First-principles data

Crystal & Method & Remark & Result & observed \\
\hline
film of calcium fluoride (110) [Fm-3m] on copper gallium sulfide (110) [I-42d] & r2SCAN+rVV10 with HSE06 band edges & - & VBM of CaF2 relative to CuGaS2 -4.82 eV; CBM of CaF2 relative to CuGaS2 2.49 eV & - \\
film of magnesium chloride (0001) [P-3m1] on AgYTe2(100) [P-421m] & r2SCAN+rVV10 with HSE06 band edges & - & VBM of MgCl2 relative to AgYTe2 -3.09 eV; CBM of MgCl2 relative to AgYTe2 2.47 eV & - \\
film of gallium nitride (0001)A [P63mc] on molybdenum diselenide (0001) [P63/mmc] & r2SCAN+rVV10 with HSE06 band edges & - & VBM of GaN relative to MoSe2 -0.391 eV; CBM of GaN relative to MoSe2 1.41 eV & - \\
film of germanium(110) [Fd-3m] on dicalcium silicate (100) [Pnma] & r2SCAN+rVV10 with HSE06 band edges & - & VBM of Ge relative to Ca2SiO4 2.80 eV; CBM of Ge relative to Ca2SiO4 -2.46 eV & - \\
Fm-3m SrF2(111) on F-43m BN(110) & r2SCAN+rVV10 with HSE06 band edges & - & VBM of SrF2 relative to BN -3.36 eV; CBM of SrF2 relative to BN -0.0795 eV & - \\
film of lithium fluoride (100) [Fm-3m] on calcium scandate (100) [Pnma] & r2SCAN+rVV10 with HSE06 band edges & - & VBM of LiF relative to CaSc2O4 -3.74 eV; CBM of LiF relative to CaSc2O4 2.91 eV & - \\
F-43m ZnS(110) on Ibam SiS2(110), fit 2 & r2SCAN+rVV10 with HSE06 band edges & - & VBM of ZnS relative to SiS2 0.226 eV; CBM of ZnS relative to SiS2 -0.246 eV & - \\
film of magnesium antimonate (001) [P42/mnm] on zinc diphosphide (001) [P43212] & r2SCAN+rVV10 with HSE06 band edges & - & VBM of MgSb2O6 relative to ZnP2 -1.70 eV; CBM of MgSb2O6 relative to ZnP2 -0.557 eV & - \\
film of zinc oxide (10-10) [P63mc] on scandium tantalate (010) [P2/c] & r2SCAN+rVV10 with HSE06 band edges & - & VBM of ZnO relative to ScTaO4 1.15 eV; CBM of ZnO relative to ScTaO4 -2.12 eV & - \\
film of strontium indate (100) [Pnma] on molybdenum disulfide (0001) [P63/mmc] & r2SCAN+rVV10 with HSE06 band edges & - & VBM of SrIn2O4 relative to MoS2 -0.103 eV; CBM of SrIn2O4 relative to MoS2 1.94 eV & - \\
film of potassium chloride (100) [Fm-3m] on BaMg2Bi2(0001) [P-3m1] & r2SCAN+rVV10 with HSE06 band edges & - & VBM of KCl relative to BaMg2Bi2 -4.98 eV; CBM of KCl relative to BaMg2Bi2 1.04 eV & - \\
film of argon(100) [Fm-3m] on iron disulfide (100) [Pa-3] & r2SCAN+rVV10 with HSE06 band edges & - & VBM of Ar relative to FeS2 -5.06 eV; CBM of Ar relative to FeS2 3.12 eV & - \\
P63/mmc WSe2(0001) on R-3m Ba3P2O8(0001) & r2SCAN+rVV10 with HSE06 band edges & - & VBM of WSe2 relative to Ba3P2O8 0.756 eV; CBM of WSe2 relative to Ba3P2O8 -4.89 eV & - \\
P-4m2 InGaSb2(100) [zincblende (110)] on F-43m NbRuSb(110) & r2SCAN+rVV10 with HSE06 band edges & - & VBM of InGaSb2 relative to NbRuSb 0.0604 eV; CBM of InGaSb2 relative to NbRuSb -0.820 eV & - \\
film of sodium fluoride (100) [Fm-3m] on lanthanum oxyfluoride (001) [P4/nmm] & r2SCAN+rVV10 with HSE06 band edges & - & VBM of NaF relative to LaOF -3.09 eV; CBM of NaF relative to LaOF -0.647 eV & - \\
film of indium antimonide (110) [F-43m] on boron arsenide (110) [F-43m] & r2SCAN+rVV10 with HSE06 band edges & - & VBM of InSb relative to BAs 0.0783 eV; CBM of InSb relative to BAs -1.59 eV & - \\
P-3m1 La2O2S(0001) on Pnma SnSe(100) & r2SCAN+rVV10 with HSE06 band edges & - & VBM of La2O2S relative to SnSe -1.62 eV; CBM of La2O2S relative to SnSe 1.48 eV & - \\
film of tungsten trioxide (001) [P4/nmm] on strontium metaantimonate (10-12) [P-31m] & r2SCAN+rVV10 with HSE06 band edges & - & VBM of WO3 relative to SrSb2O6 -0.162 eV; CBM of WO3 relative to SrSb2O6 -3.35 eV & - \\
Fd-3m Si(110) on R-3c LaAlO3(10-14) & r2SCAN+rVV10 with HSE06 band edges & - & VBM of Si relative to LaAlO3 4.47 eV; CBM of Si relative to LaAlO3 0.340 eV & the interface of Si with LaAlO3: valence band offset = 3.1 eV (Si's edge is the higher, film); the interface of Si with LaAlO3 (amorphous): conduction band offset = 1.8 eV (LaAlO3's edge is the higher, film) \\
film of boron nitride (0001) [P63/mmc] on nickel bromide (0001) [R-3m] & r2SCAN+rVV10 with HSE06 band edges & - & VBM of BN relative to NiBr2 0.825 eV; CBM of BN relative to NiBr2 3.06 eV & - \\
film of cadmium fluoride (111) [Fm-3m] on indium vanadate (010) [Cmcm] & r2SCAN+rVV10 with HSE06 band edges & - & VBM of CdF2 relative to InVO4 -1.24 eV; CBM of CdF2 relative to InVO4 -0.659 eV & - \\
film of dicalcium silicide (001) [Pnma] on SrSi6N8(010) [Imm2] & r2SCAN+rVV10 with HSE06 band edges & - & VBM of Ca2Si relative to SrSi6N8 2.20 eV; CBM of Ca2Si relative to SrSi6N8 -1.56 eV & - \\
film of gallium phosphide (100) [F-43m] on strontium tungstate (001) [I41/a] & r2SCAN+rVV10 with HSE06 band edges & - & VBM of GaP relative to SrWO4 4.15 eV; CBM of GaP relative to SrWO4 0.417 eV & - \\
Fd-3m Si(110) on Ia-3 Gd2O3(110) & r2SCAN+rVV10 with HSE06 band edges & 4f levels left out & VBM of Si relative to Gd2O3 3.71 eV; CBM of Si relative to Gd2O3 -0.563 eV & the interface of Si with Gd2O3: valence band offset = 2.2 eV (in size, film, XPS), conduction band offset = 3.1 eV (in size, film, XPS) \\
Pnma YCrO3(100) on Fd-3m C(100) & r2SCAN+rVV10 with HSE06 band edges & - & VBM of YCrO3 relative to C -1.05 eV; CBM of YCrO3 relative to C -1.92 eV & - \\
film of gallium arsenide (110) [F-43m] on Ba3As14(010) [P21/c] & r2SCAN+rVV10 with HSE06 band edges & - & VBM of GaAs relative to Ba3As14 0.257 eV; CBM of GaAs relative to Ba3As14 -0.195 eV & - \\
film of potassium zinc fluoride (100) [Pm-3m] on PdP2O6(210) [Pmna] & r2SCAN+rVV10 with HSE06 band edges & - & VBM of KZnF3 relative to PdP2O6 -1.34 eV; CBM of KZnF3 relative to PdP2O6 1.08 eV & - \\
film of thorium dioxide (111) [Fm-3m] on lanthanum disilicate (001) [P21/c] & r2SCAN+rVV10 with HSE06 band edges & - & VBM of ThO2 relative to La2Si2O7 0.706 eV; CBM of ThO2 relative to La2Si2O7 -0.211 eV & - \\
film of sodium telluride (110) [Fm-3m] on indium phosphide (110) [F-43m] & r2SCAN+rVV10 with HSE06 band edges & - & VBM of Na2Te relative to InP -0.602 eV; CBM of Na2Te relative to InP 0.736 eV & - \\
film of alumina(0001) [R-3c] on silica(101) [P41212], coincidence cell 2 & r2SCAN+rVV10 with HSE06 band edges & - & VBM of Al2O3 relative to SiO2 0.907 eV; CBM of Al2O3 relative to SiO2 1.55 eV & - \\
film of sodium chloride (100) [Fm-3m] on mercuric iodide (001) [P42/nmc] & r2SCAN+rVV10 with HSE06 band edges & - & VBM of NaCl relative to HgI2 -1.31 eV; CBM of NaCl relative to HgI2 3.60 eV & - \\
Pnma Li3PO4(110) on C2/c LuNbO4(110), fit 2 & r2SCAN+rVV10 with HSE06 band edges & - & VBM of Li3PO4 relative to LuNbO4 -0.298 eV; CBM of Li3PO4 relative to LuNbO4 2.46 eV & - \\